DFT results

When 2% biaxially compressed free-standing ML 2H-MoS₂ containing one Re_Mo defect is calculated with r2SCAN+rVV10 (remark: not checked against measurements), the formation energy when neutral (from hcp Re and bcc Mo) is 2.00 eV.

When the Cl_S defect in freestanding single-layer 2H-WS₂ at +2% biaxial strain is calculated with rev-vdW-DF2 (remark: depends on the cell's size; a carrier spreads over the cell; a lower bound, as the guest's own compounds aren't counted; not checked against measurements), the formation energy when neutral (W-rich, with Cl from Cl2 gas) is 0.22 eV and the formation energy when neutral (S-rich, with Cl from Cl2 gas) is 1.45 eV.

We ran r2SCAN+rVV10 on the O_Se defect in freestanding single-layer 2H-WSe₂ at +4% biaxial strain (remark: a lower bound, as the guest's own compounds aren't counted; not checked against measurements) and found that its formation energy when neutral (W-rich, with O from O2 gas) is -1.85 eV and its formation energy when neutral (Se-rich, with O from O2 gas) is -1.11 eV.

We ran r2SCAN+rVV10 on Au on Se's site in free-standing monolayer 1T-PtSe2 (remark: depends on the cell's size; not checked against measurements) and found that its formation energy when neutral (from fcc Au and solid Se) is 2.24 eV.

We ran rev-vdW-DF2 on gold ad-atom on a single freestanding sheet of 2H-phase MoTe₂ (remark: not checked against measurements) and found that its formation energy when neutral (from fcc Au) is 2.10 eV.

When Mo-substitutional W in freestanding ML 2H-MoSe₂ is calculated with r2SCAN+rVV10 (remark: a lower bound, as the guest's own compounds aren't counted; not checked against measurements), the formation energy when neutral (Mo-rich, with W from bcc W) is 0.41 eV and the formation energy when neutral (Se-rich, with W from bcc W) is -1.64 eV.

We ran rev-vdW-DF2 on F on Se's site in free-standing monolayer InSe (remark: its spin or shape changed in this method; not checked against measurements) and found that its formation energy when neutral (from F2 gas and solid Se) is -1.45 eV.